Calculated properties

* W2Se3S in Cm, +2.4% biaxial strain in the (001) plane, other dimensions held: HSE06@PBE calculated smallest valence-to-conduction band gap at the same k-point 1.781 eV